r2SCAN+rVV10 predicts that At₂Cs₄O [I4/mmm] has a nearest neighbours (Cs–O) of 2.79 Å and a nearest neighbours (Cs–At) of 4.03 Å. DFT-r2SCAN predicts that Ca₂Cu₄Ge₄Y [Immm] has a formation energy of -0.51 eV per atom. r2SCAN+rVV10 gives Rb2N2Te [C2/c] a distance to the next valence band of 0.00 eV. DFT-HSE06 predicts that Ac₂BaN₅Np [Immm] has a theoretical least direct gap of 1.47 eV, a theoretical band gap with spin-orbit coupling of 1.03 eV and a theoretical least direct gap with spin-orbit coupling of 1.35 eV. DFT-HSE06 predicts that C₁₀H₆CdN₁₂ [I4₁/amd] has a theoretical band gap of 4.43 eV. r2SCAN+U predicts that MnNiO₆Sb [P3̄1c] has a states at Fermi level with spin-orbit coupling of 0.41 per eV per atom. DFT-r2SCAN predicts that CuEuNdS₃ [Pnma] has a bulk modulus of 72 GPa. DFT-r2SCAN predicts that AgF₆Sn [P1̄] has a nearest neighbours (Sn–F) of 1.93 Å and a nearest neighbours (Ag–F) of 2.11 Å. DFT-r2SCAN predicts that BaGa₂Pd₂Y [P3̄m1] has a reflectance (450 nm) of 43 %, a reflectance (550 nm) of 59 %, a reflectance (633 nm) of 66 % and a reflectance (650 nm) of 68 %. DFT-r2SCAN predicts that CrGeNi₁₄ [P4/mmm] has a mean Bader charge (Cr) of 0.83 e, a mean Bader charge (Ni) of -0.07 e and a mean Bader charge (Ge) of 0.17 e. DFT-r2SCAN gives Co₄HfNi [F4̄3m] a reflectance (450 nm) of 60 %, a reflectance (550 nm) of 57 %, a reflectance (633 nm) of 58 % and a reflectance (650 nm) of 58 %. r2SCAN+U+rVV10 gives Cs3HgMn2Br9 [R3m] a mean Bader charge (Cs) of 0.87 e, a mean Bader charge (Hg) of 0.76 e, a mean Bader charge (Mn) of 1.35 e and a mean Bader charge (Br) of -0.67 e. r2SCAN+rVV10 predicts that KCuPaTe3 [Cmcm] has a hole mass (along a) of 47 m_e. DFT-r2SCAN predicts that Ti6Zn5Sn [Cmmm] has a field gradient Vzz (Sn) of -13.3 ×10²¹ V/m² and a field gradient's asymmetry (Sn) of 0.04. DFT-r2SCAN predicts that Cr₂NdSi₂ [I4/mmm] has a mean Bader basin volume (Nd) of 19.4 Å³, a mean Bader basin volume (Cr) of 13.9 Å³ and a mean Bader basin volume (Si) of 21.3 Å³. DFT-r2SCAN predicts that HInO₄Se [P1̄] has a mean Bader charge (In) of 2.07 e, a mean Bader charge (H) of 0.62 e, a mean Bader charge (Se) of 2.07 e and a mean Bader charge (O) of -1.19 e.